[DFT (PBEsol)] ScPtAu (I4mm): single-crystal elastic constant C33 = 242.6 GPa, single-crystal elastic constant C44 = 63.25 GPa, Voigt-Reuss-Hill Poisson ratio ν_VRH = 0.373
[DFT (PBEsol)] tetragonal Sc₂MoSi₂ (P4/mbm, #127): single-crystal elastic constant C33 = 170.3 GPa, single-crystal elastic constant C44 = 105.4 GPa, Voigt-Reuss-Hill Poisson ratio ν_VRH = 0.220, longitudinal wave velocity of the polycrystalline aggregate = 7.333 km s⁻¹, transverse elastic wave velocity in the polycrystal = 4.395 km s⁻¹, Debye temperature ΘD from the average sound velocity = 566.1 K
[DFT (PBEsol)] rhombohedral NiCu₃Al (R3m, #160): single-crystal elastic constant C33 = 289.9 GPa, single-crystal elastic constant C44 = 58.06 GPa, maximum local spin moment = 0.116 Bohr magnetons, Voigt-Reuss-Hill Poisson ratio ν_VRH = 0.328, longitudinal wave velocity of the polycrystalline aggregate = 5.529 km s⁻¹, transverse elastic wave velocity in the polycrystal = 2.798 km s⁻¹
[DFT (PBEsol)] tetragonal La₄Zn₂O (I4/mmm, #139): single-crystal elastic constant C33 = 98.08 GPa, single-crystal elastic constant C44 = 10.54 GPa, Voigt-Reuss-Hill Poisson ratio ν_VRH = 0.346, longitudinal wave velocity of the polycrystalline aggregate = 3.679 km s⁻¹, transverse elastic wave velocity in the polycrystal = 1.785 km s⁻¹, Debye temperature ΘD from the average sound velocity = 202.1 K